First-principles data

Crystal & Symmetry & System & Method & Remark & Result \\
\hline
the sublimation 1/2 Ga2(NHtBu)2Cl4(s) → GaC4Cl2H10N(g) & - & molecular crystal, space group P21/c, 2 formula units per primitive cell & rev-vdW-DF2 & this method missed its lab check on differences between like compounds & Δ_subE_ZPE -6.3 kJ mol⁻¹ \\
defect complex V_O + 2 H near the heterointerface of an amorphous HfO$_2$ film on amorphous InGa$_3$Zn$_2$O$_8$ & - & 6.3 Å from interface 1 on the amorphous InGa$_3$Zn$_2$O$_8$ side & HISS & one site in one model; a nearby site is lower; a lower state of another sort isn't counted; a lower structure may be missing; the passivant doesn't stay bonded at the defect; not checked against measurements & passivation energy gain relative to 2 free H atoms (positive = bound), for charge +2 both with and without the added atoms 6.81 eV \\
free pair of neutral helium and bromine atoms & - & ΔE = E$_{pair}$ − ΣE_atom, lowest electronic state identified & scalar-relativistic r2SCAN & not checked against measurements & pair interaction energy at an interatomic distance of 0.07 Å 8452.3 eV; pair interaction energy at an interatomic distance of 0.1 Å 4952.5 eV; pair interaction energy at an interatomic distance of 0.125 Å 3448.9 eV; pair interaction energy at an interatomic distance of 0.15 Å 2505.4 eV; pair interaction energy at an interatomic distance of 0.2 Å 1432.6 eV; pair interaction energy at an interatomic distance of 0.25 Å 891.0 eV \\
(Ga, La)-codoped w-AlN with Ga on 16.7% and La on 16.7% of cation sites & - & zero external stress, random alloy modelled by one Al$_{32}$Ga$_8$La$_8$N$_{48}$ SQS & r²SCAN & not checked against measurements & lattice parameter a 3.262 Å; unit-cell edge c 5.224 Å \\
titanium aluminide (TiAl) & P4/mmm, no. 123 & interstitial N diffusion, fastest diffusion direction, in the (001) plane, p(NH$_3$) = p(H$_2$) = 1 bar, assuming a dilute solution and no compound formation & r2SCAN + harmonic transition-state theory & not checked against measurements; run without spin, though r2SCAN would give the crystal moments; reaching this path from the most stable site may cost more; beyond the dilute limit, so only a formal value & log10 permeability in atoms/(m·s) at 100 °C 16.4; log10 permeability in atoms/(m·s) at 400 °C 19.5; log10 permeability in atoms/(m·s) at 800 °C 21.2 \\
low-density a-InGaZnO$_4$ (4.75 g/cm³) with interstitial H & - & number of atoms: 168, sample index: 3, Fermi level: CBM, reference: ½H$_2$ & DD-PBE0 & a learned potential made the glass; not checked against measurements & ΔE$_f$ of the most stable configuration among the sites, q = +1 -0.53 eV; minimum formation energy across sites in the -1 charge state, excluding non-hydride configurations at -1 -0.56 eV \\
reaction Rh(EtCp)(CO)2(g) + 41/2 H2O2(g) → Rh(s) + 9 CO2(g) + 25 H2O(g) & - & - & CCSD(T) with measured sublimation enthalpies & - & enthalpy change of the reaction at 298 K -68.40 eV \\
gallium arsenide (GaAs) & - & vacant Ga lattice site, defects of charge -3 at 1×10²⁰ cm⁻³, 300 K, single-mode relaxation time approximation, no scattering by free electrons or holes & PBEsol (partly with r2SCAN force constants) + T-matrix and Boltzmann transport & the same calculation in r2SCAN missed its lab check on dopants that give free carriers; the defect's scattering is probably a little low; the change in the bonds probably reaches beyond the atoms calculated; from a small supercell, whose images affect the defect strongly; a lower structure may have been missed; this charge state may not be the stable one & ν at 50% cumulative κ$_L$ 1.0 THz; phonon MFP at 50% thermal conductivity accumulation 270 nm \\
hydroxylated α-quartz SiO$_2$(0001) (9.7 geminal silanols/nm²) & - & ordered monolayer of the aminosilane C6H17NSi (O-H* + R-SiMe2(NMe2) → O-SiMe2R* + HNMe2, R = ethyl) & optB88-vdW on rev-vdW-DF2 geometries & this kind of calculation missed its lab check & grafting density giving the lowest per-molecule energy (of 1.95, 2.44 and 3.25) 1.95 molecules/nm² \\
alpha-alumina & R-3c, no. 167 & H–O complex (H$_{\mathrm{i}}$–O$_{\mathrm{i}}$), charge +1, C1 symmetry, local vibrational mode: the highest of 4, mainly a stretch of O-H & HSE06 at r2SCAN's lattice & rough, as the stretch pulls hard on its neighbours & harmonic wavenumber for a supercell of 80 lattice sites with single-k-point sampling 2312 cm-1 \\
polar orthorhombic (Pca21) HfO$_2$ with Sr on 6.25% of the cation sites and compensating vacancies on 3.12% of the O sites & - & (111) film, +2% biaxial strain, Hf$_{30}$Sr$_2$O$_{62}$ SQS cell, single domain, axis 1 = long axis, axis 3 ∥ P (fluorite reference) & LDA & not checked against measurements; the polar phase is strongly distorted & d$_{33}$,eff of a clamped film along the film normal 1.75 pm/V \\
SiGe (F-43m) with In on 3.12% of the Ge sites (7.3×10²⁰ cm⁻³) & - & ordered alloy, periodic array of neutral dopants, at the undoped r2SCAN lattice, no spin-orbit coupling & TASK on r2SCAN geometries & not checked against measurements & Fermi velocity relative to that of the undoped band, corrected for supercell zone folding 0.98; fraction of spectral weight remaining in the unfolded band at the Fermi surface (FS) 82 %; In character of the band at the Fermi surface 7.3 %; projection of the pristine host band onto the atom the dopant replaces, at the Fermi surface 1.9 % \\
Ge-H cleavage reaction between the HF$_2$⁻ anion and SiGe in aqueous media (cluster model: GeH(SiH$_3$)F-H) & - & associative pathway, 3 additional explicit waters, etchant concentration 1 mol/L & r2SCAN-D4/SMD//B3LYP-D4 & this method missed its lab check; ωB97M-V's barriers for Ge and SiGe are far above those from measured etch rates & largest free energy barrier at 25 °C measured from the reactants or any preceding minimum 99.0 kJ mol⁻¹; per-bond log10 TST rate (rate in s⁻¹) for 1 M etchant at T = 25 °C -4.5 \\
Mo(110) with adsorbed CH$_3$C & - & - & RPBE//rev-vdW-DF2 & the same calculation in rev-vdW-DF2 missed its lab check & formation energy referenced to gas-phase CH$_4$ and H$_2$ 1.35 eV \\
*Al(C$_2$H$_5$)(CH$_3$) → *Al(C$_2$H$_5$) + *CH$_3$ on the Al-terminated (110) facet of Al$_3$Ta & - & - & r2SCAN+rVV10//rev-vdW-DF2 & the same calculation in rev-vdW-DF2 missed its lab check; the saddle has no imaginary mode on a rigid slab & transition-state energy relative to the adsorbed reactant 0.38 eV \\
Si(100)-(2×1) with Cl-saturated dimers (1 Cl on each dimer Si) & - & one impact of a neutral 35 eV Ar atom, incident along the normal, aimed at a point 0.1 Å from the highest Si atom, on a line that passes 0.75 Å from Cl 1.9 Å above the top and 0.10 Å from Si at the top, slab at 0 K & r2SCAN molecular dynamics & not checked against measurements; one trajectory, not a mean & kinetic energy E$_k$ of Ar after scattering from the surface 1.31 eV; reflected Ar energy as a percentage of its incident energy 3.8 %; θ$_{out}$ of reflected Ar w.r.t. the surface normal 24 degrees; θ$_{scat}$ of reflected Ar (measured from the incident direction) 156 degrees \\